DFT results

When Ge1 Hf1 N2 O1 (space group Cc, monoclinic) (under biaxial strain of -1% in the (001) plane) is calculated with hybrid DFT (HSE06) (remark: doubtful), the directional harmonic mean hole mass ⟨1/m_h*⟩⁻¹ is 2.805 m₀.
We ran DFT (PBEsol) on Co4 Ir3 Ni1 (space group P4mm, tetragonal) and found that its enthalpy of formation is 0.05 eV atom⁻¹.